{"compound": "orthorhombic Ta5B2Si", "space_group": "Fmmm", "method": "r2SCAN meta-GGA", "density of states within about 0.4 eV of the Fermi level [states/eV per atom]": 0.306}
{"compound": "trigonal SnGeTe3", "space_group": "P-31m", "system": "neutral tin-site vacancy, supercell of 30 atoms", "method": "MS-PBEl", "density of states within about 0.4 eV of the Fermi level [states/eV per atom]": 0.365}
{"compound": "hexagonal intermetallic CoCuSn2", "space_group": "P-6m2", "system": "neutral tin antisite on the copper site, supercell of 32 atoms", "method": "r2SCAN+rVV10", "density of states within about 0.4 eV of the Fermi level [states/eV per atom]": 0.655}
{"compound": "tetragonal intermetallic Fe2CoPt3", "space_group": "P4/mmm", "system": "palladium-for-platinum substitution (site 3 of 4), x_Pd = 8.33%", "method": "DFT (PBEsol)", "density of states within about 0.4 eV of the Fermi level [states/eV per atom]": 0.915, "spin polarisation near the Fermi level [%]": -43.80, "net spin moment of the cell [μB]": 34.76, "largest spin moment on one atom [μB]": 2.922}
{"compound": "rhombohedral intermetallic CaMg3Bi3", "space_group": "R-3", "system": "neutral calcium antisite on the magnesium site, supercell of 28 atoms", "method": "HSE06 hybrid DFT", "density of states within about 0.4 eV of the Fermi level [states/eV per atom]": 0.446}
{"compound": "tetragonal intermetallic SrMgAlSn2", "space_group": "I-4m2", "system": "neutral tin self-interstitial, supercell of 45 atoms", "method": "r2SCAN+D3(BJ)+SOC", "density of states within about 0.4 eV of the Fermi level [states/eV per atom]": 0.321}
{"compound": "MgZr2Pt2", "space_group": "P4/mbm", "system": "neutral Pt vacancy, 30-atom cell", "method": "vdW-DF2", "density of states within about 0.4 eV of the Fermi level [states/eV per atom]": 0.743}
{"compound": "double perovskite Ba2CoMoO6", "system": "vanadium-for-molybdenum substitution, 1 out of 4", "method": "r2SCAN meta-GGA", "density of states within about 0.4 eV of the Fermi level [states/eV per atom]": 0.275, "spin polarisation near the Fermi level [%]": -99.59, "net spin moment of the cell [μB]": 13, "largest spin moment on one atom [μB]": 2.810}